Task: estimate the optB88-vdW//r²SCAN+rVV10 result for the reaction Mo(CO)6 → Mo(CO)5* + CO* at a full inhibitor layer of HCOOH (bound by HCOOH → CHO2* + ½ H2; 7.2 per nm²) on clean molybdenum (110) surface (simulation cell cross-section 1.54 nm²) (remark: not checked against measurements; the inhibitors move aside, over an unknown barrier).
Answer: transition-state energy relative to the separated reactants 2.80 eV, transition-state energy relative to the adsorbed state 3.28 eV, ΔETS = ETS(with inhibitor) − ETS(without inhibitor), best site on each surface 7.12 eV and E(adsorbed products) − E(separated reactants) 0.94 eV

Q: What does rev-vdW-DF2 give for a parallel bilayer of ZrS2 on GaSe in AbbA AbC stacking (stacking listed bottom to top, anions in uppercase, layers strained to a common in-plane lattice constant) (remark: not checked against measurements; sensitive to the choice of valence shells)?
A: The total energy with respect to AbbA BcA stacking is 68.03 meV per unit cell and the d_int (distance between the layers' facing atomic planes) is 3.624 Å.

Task: estimate the transition-state theory on rev-vdW-DF2//r²SCAN+rVV10 result for the reaction BCl3 → BCl2* + Cl* (dissociative adsorption) on clean, OH-free siloxane surface of α-quartz SiO₂(0001) (slab area 1.44 nm² per cell) (remark: r2SCAN+rVV10 missed its lab check on barriers; may be largely strain).
Answer: base-10 logarithm of the forward reaction rate constant (s⁻¹) from the adsorbed complex at 300 °C -18.4 and base-10 logarithm of the forward reaction rate constant (s⁻¹) from the adsorbed complex at 400 °C -14.0

Q: What does r2SCAN give for interstitial hydrogen in amorphous indium gallium zinc oxide (In:Ga:Zn = 4:1:1) (charge +1, hydroxyl configuration, O coordinated to Zn at 1.99 Å and In at 2.11 Å, second-nearest O to H at 1.64 Å) (remark: a learned potential made the glass; this method's wavenumbers just missed their lab check)?
A: The ν_O-H (harmonic) is 2930 cm⁻¹, the d_O-H is 1.004 Å and the net Bader charge of H is 0.63 e.

Q: What does PBEsol give for Al on Zr's site in monoclinic ZrO2 [P21/c] (charge -1)?
A: The d(Al–O) for the 7th nearest O atom is 2.79 Å and the k_stretch(Al–O) for the 7th nearest O is -1.6 eV/Å².

Task: estimate the r²SCAN+rVV10 result for ZrO₂ (Pca2₁) doped with Ce at 6.25% of the cation sublattice ((001) film, -3% biaxial strain, Zr₃₀Ce₂O₆₄ SQS cell, homogeneous polarization switching with polar and spacer layers interchanged) (remark: not checked against measurements).
Answer: energy barrier to polarisation reversal, ΔEb 35.4 meV per formula unit, relative energy of the reversed state (initial state = 0, dopants not redistributed) 0.0 meV per formula unit and ½ΔP on switching, c-axis component 60.6 μC cm⁻²

Q: What does CCSD(T)//ωB97X-D3(BJ) give for the gas-phase protolysis TiF4 + H2O2 → Ti(OOH)F3 + HF (remark: the same calculation in ωB97M-V missed its lab check on activation energies; its basis overbinds saddles with such heavy atoms, so the barrier is probably too low)?
A: The enthalpy barrier at 298 K with respect to the free reactants on the singlet potential energy surface is 13.5 kJ mol⁻¹.

Q: What does scalar-relativistic CCSD(T) give for an isolated neutral I–Ir atom pair (head-on impact, CM-frame energies, lowest electronic state obtained) (remark: not checked against measurements; lacks spin-orbit coupling, which matters here)?
A: The r_min at 1 eV is 1.966 Å, the r_min at 3 eV is 1.889 Å, the r_min at 10 eV is 1.732 Å, the r_min at 30 eV is 1.531 Å and the r_min at 100 eV is 1.273 Å.